First-principles data

Nb2PtS4Se2 [C2/m, No. 12], neutral platinum-on-sulfur antisite defect (next to 3 Nb), 27-atom cell by mTASK => mean density of states in a window of roughly ±0.4 eV centred on E_F 0.119 states/eV per atom
Zr2CoNiSb2 [I-42d], (110) surface, 6.4 Å film by r²SCAN => work function 4.0 eV
Ag2AuSiSe4(100) slab [I-42m, No. 121], 11.5 Å film by HSE06 (remark: doubtful: it includes the strain energy of another functional's geometry) => E_surf 0.2 J/m^2
PdAu3In3Sn3 [P3m1] by HSE06 (remark: doubtful: it includes the strain energy of another functional's geometry) => ΔE_f -0.3 eV atom⁻¹
NbZr5C5 [C2/m, No. 12] by vdW-DF2 => calculated electronic band gap 0.0 eV
AlGaBAs3 [Cm, No. 8], tin atom occupying an arsenic lattice site (site 1 of 3), 1 in 18 by r²SCAN => lattice parameter a 12.74 Å, b-axis lattice constant 3.742 Å, c lattice constant 5.514 Å, mean dopant–nearest-neighbour distance 2.224 Å, change in cell volume per atom 1.292 %
Sn4Cu3PdSr2 [C222, No. 21], lanthanum atom occupying a strontium lattice site, 1 in 6 by r²SCAN => lattice parameter a 6.444 Å, b-axis lattice constant 6.466 Å, c lattice constant 10.71 Å, average nearest-neighbor distance at the 18-coordinate dopant site 3.546 Å, change in cell volume per atom -0.569 %
CrMo4V8(100) slab [C2/m, No. 12], 8.5 Å film by SevenNet-l3i5 (machine-learned potential) => E_surf 3.3 J/m^2